Formula	Space group	System	Method	Result
NiCuGeAs	R-3m	(0001) surface	the study of adsorption in HSE06 (starting from r2SCAN+rVV10's structures)	HSE06 adsorption energy of COOH -0.11 eV; HSE06 adsorption energy of HCOO -0.46 eV; HSE06 adsorption energy difference (COOH minus HCOO) 0.35 eV
CuGeAsTe	R3m	(0001) surface	the study of adsorption in HSE06 (starting from r2SCAN+rVV10's structures)	HSE06 adsorption energy of COOH -0.66 eV
(0001) Sc3Hf6Ti3AsTe23 surface	P31m	-	the study of adsorption in HSE06 (starting from r2SCAN's structures)	HSE06 adsorption energy of COOH -0.77 eV; HSE06 adsorption energy of HCOO -0.59 eV; HSE06 adsorption energy difference (COOH minus HCOO) -0.18 eV